crystal, symmetry, system, theory, surface energy [J/m²]
GaSiPN4, R-3, (10-11) surface, r²SCAN, 2.38